Calculated properties

According to DFT-LDA, AlAs4B2Ga (space group Pmm2, orthorhombic) has an electron effective mass of 0.30 m_e.

According to r2SCAN meta-GGA, HgSnTe3Zn (space group Cm, monoclinic) has an electron effective mass of 0.38 m_e.

According to DFT (PBE), HfSnS3O (space group Cm) (+3.6% uniaxial strain along [010], other dimensions held) (remark: doubtful) has an electron effective mass of 0.39 m_e.

According to DFT (PBE), Ba2O9SrTi3 (space group P4mm, tetragonal) has an electron effective mass of 0.63 m_e.

According to r2SCAN meta-GGA, Hf2KO6Sc (space group Amm2, orthorhombic) (remark: doubtful) has an electron effective mass of 2.24 m_e.

At the PBE+D3(BJ) level, HfSSe (space group P-3m1, trigonal) (+3% biaxial strain parallel to (0001), zero out-of-plane strain) shows an electron effective mass of 0.59 m_e.

At the r2SCAN meta-GGA level, MoS2Se2W (space group Pm, monoclinic) (+3% biaxial strain parallel to (001), zero out-of-plane strain) (remark: doubtful) shows an electron effective mass of 0.53 m_e.

At the RPBE level, MgZn6O7 (space group Cm) (+1.5% biaxial strain in the (001) plane, other dimensions held) shows an electron effective mass of 0.19 m_e.

At the DFT (PBE) level, Na3BiSe3 (space group P213) (at 1 GPa) shows an electron effective mass of 0.86 m_e.

According to DFT (PBE), Ca2Zn2S3Se (space group P3m1) has an electron effective mass of 0.22 m_e.

At the PBE+D3(BJ) level, HfS2Se2Zr (space group P3m1, trigonal) ((0001) in-plane biaxial strain of +1.2%) shows an electron effective mass of 0.56 m_e.

According to DFT (PBEsol), AsAl2BN4 (space group Pm) has an electron effective mass of 1.10 m_e.

At the r2SCAN meta-GGA level, AlLaMgO4 (space group I4mm, tetragonal) shows an electron effective mass of 0.38 m_e.

At the DFT (PBEsol) level, In2GaAlO6 (space group R3) (-4.5% biaxial strain in the (0001) plane, other dimensions held) shows an electron effective mass of 0.28 m_e.

According to PBE+D3(BJ), MgCdZnO3 (space group P3m1) (+1% biaxial strain in the (11-20) plane) has an electron effective mass of 0.20 m_e.

At the DFT (PBEsol) level, Mg3ZnSi2O8 (space group R-3m) shows an electron effective mass of 0.33 m_e.